DFT results

Crystal	Symmetry	Case	Method	Remark	Result
monoclinic copper tungsten sulfide CuWS4	P2/c	4 GPa	OFR2	-	density of states within about 0.4 eV of the Fermi level 0.483 states/eV per atom
trigonal As2WTe3	P-3m1	-	r2SCAN+rVV10	-	density of states within about 0.4 eV of the Fermi level 0.486 states/eV per atom
rhombohedral ruthenium cobalt nickel silicide RuCo2Ni2Si10	R3m	-	MS-PBEl	-	density of states within about 0.4 eV of the Fermi level 0.261 states/eV per atom
tetragonal intermetallic Ti8PdAuZn2	I4/mmm	-	LDA	-	density of states within about 0.4 eV of the Fermi level 0.800 states/eV per atom
trigonal intermetallic IrNi3Cu6Al2	P3m1	-	r2SCAN	-	density of states within about 0.4 eV of the Fermi level 0.491 states/eV per atom
rhombohedral intermetallic LaY2Fe9	R-3m	-	PBEsol	-	density of states within about 0.4 eV of the Fermi level 1.089 states/eV per atom; spin polarisation near the Fermi level -21.12 %; largest spin moment on one atom 2.194 μB
hexagonal intermetallic Ni8CuAu3	P-6m2	1.5 GPa	PBEsol	-	density of states within about 0.4 eV of the Fermi level 1.720 states/eV per atom; largest spin moment on one atom 0.426 μB
tetragonal intermetallic Re3Pt12Ni	P4/mmm	-	r2SCAN	-	density of states within about 0.4 eV of the Fermi level 0.973 states/eV per atom; spin polarisation near the Fermi level -1.48 %; largest spin moment on one atom 1.885 μB
monoclinic Co2CuFeLa4Ge8	Cm	2.5 GPa	PBEsol	-	density of states within about 0.4 eV of the Fermi level 0.575 states/eV per atom
hexagonal manganese germanide Mn2Ge	P63/mmc	FM	r2SCAN	-	density of states within about 0.4 eV of the Fermi level 0.538 states/eV per atom; spin polarisation near the Fermi level -11.11 %; largest spin moment on one atom 2.999 μB
monoclinic intermetallic Ti3NbAl8	Cm	uniaxially strained by -1% along [010]	r2SCAN	-	density of states within about 0.4 eV of the Fermi level 0.406 states/eV per atom; energy relative to the unstrained cell 0.952 meV/atom; uniaxial stress, positive in tension -1.767 GPa
tetragonal potassium nickel oxide K3NiO2	P42/mnm	-2% (110) biaxial strain	r2SCAN	doubtful: the average over energy may be far from the value at the Fermi level itself, and can even change the other way	density of states within about 0.4 eV of the Fermi level 0.467 states/eV per atom
orthorhombic intermetallic W4Ta3ReSn4	Amm2	-	SG4	-	density of states within about 0.4 eV of the Fermi level 0.554 states/eV per atom
orthorhombic intermetallic Pt2Ni3TiAl6	Amm2	-	r2SCAN	-	density of states within about 0.4 eV of the Fermi level 0.435 states/eV per atom
tetragonal intermetallic Nb3W4Mo	I4/mmm	I4/mmm site ordering, fraction of unlike pairs = 42%	r2SCAN	-	density of states within about 0.4 eV of the Fermi level 0.511 states/eV per atom; energy relative to the P4/mmm order -1.254 meV/atom
VO2	Cmcm	-	PBEsol	-	density of states within about 0.4 eV of the Fermi level 0.434 states/eV per atom; spin polarisation near the Fermi level 84.59 %; largest spin moment on one atom 1.569 μB
orthorhombic GaZnPdIr2FeTi2	I212121	uniaxially strained by +1.2% along [100]	HSE06	-	density of states within about 0.4 eV of the Fermi level 0.334 states/eV per atom; spin polarisation near the Fermi level 9.16 %; largest spin moment on one atom 2.666 μB
monoclinic intermetallic Nb2CoAl4	Cm	AFM, alternating (010) planes	PBEsol	-	density of states within about 0.4 eV of the Fermi level 0.588 states/eV per atom; largest spin moment on one atom 0.497 μB; energy relative to the ferromagnetic start -4.14 meV per Co atom
MnFe11Ir4	Pm-3m	-0.8% biaxial strain in the (001) plane	OFR2	-	density of states within about 0.4 eV of the Fermi level 0.822 states/eV per atom; spin polarisation near the Fermi level 14.25 %; largest spin moment on one atom 2.856 μB; energy relative to the unstrained cell 1.695 meV/atom; mean in-plane stress, positive in tension -2.423 GPa
tetragonal Sc2AsSb	P4/mmm	-	AM05	-	density of states within about 0.4 eV of the Fermi level 0.172 states/eV per atom
rhombohedral indium bismuth telluride InBi2Te4	R-3m	R-3m site ordering, fraction of unlike pairs = 40%	v2-sregTM	-	density of states within about 0.4 eV of the Fermi level 0.325 states/eV per atom
LuMoO4	I41/amd	-	PBEsol+U	-	density of states within about 0.4 eV of the Fermi level 0.519 states/eV per atom; spin polarisation near the Fermi level 62.42 %; largest spin moment on one atom 0.663 μB
cubic intermetallic RePd12	Im-3	-	rVV10	-	density of states within about 0.4 eV of the Fermi level 1.195 states/eV per atom
hexagonal ZrHfSbAs	P63mc	-	AM05	-	density of states within about 0.4 eV of the Fermi level 0.295 states/eV per atom